Simulation summary

| Compound | Symmetry | Case | Method | Remark | Result |
|---|---|---|---|---|---|
| cubic spinel cadmium indate | - | neutral cadmium vacancy (VCd), 28-atom supercell | r2SCAN+D4 | - | cell spin magnetic moment 2 μ_B; largest atomic spin magnetic moment 0.422 μ_B |
| GeSi2O6 | C2 | In substituting for Ge, 1 in 4 | LDA | - | cell spin magnetic moment 1 μ_B; largest atomic spin magnetic moment 0.117 μ_B |
| tin(IV) selenide | - | neutral selenium vacancy (VSe) in a sheet, 36-atom supercell | GGA-PBE | doubtful | cell spin magnetic moment 0.454 μ_B; largest atomic spin magnetic moment 0.019 μ_B |
| tetragonal CuAlCr₄S₈ | I4̄m2, tetragonal | tin dopant on a chromium site (SnCr), substituted fraction x = 1/8 | GGA-PBE | - | cell spin magnetic moment 20 μ_B; largest atomic spin magnetic moment 2.666 μ_B |
| ScGa3Al2N6 | Cm | C substituting for N (next to 2 Ga and 2 Sc), 5.56% C | GGA-PBEsol | - | cell spin magnetic moment 1 μ_B; largest atomic spin magnetic moment 0.415 μ_B |
| antimony sulfide | - | tin dopant on an antimony site (SnSb) (3-fold site) in a sheet, substituted fraction x = 1/12 | HSE | doubtful | cell spin magnetic moment 1 μ_B |
| wurtzite BeO | P63mc | neutral Be vacancy, 36-atom cell | LDA | - | cell spin magnetic moment 2 μ_B; largest atomic spin magnetic moment 0.385 μ_B |
| trigonal SnSi₃C₄ | P3m1, trigonal | nitrogen dopant on a carbon site (NC) (site 3 of 4), 6.25% N-doped | GGA-PBEsol | doubtful | cell spin magnetic moment 0.117 μ_B; largest atomic spin magnetic moment 0.006 μ_B |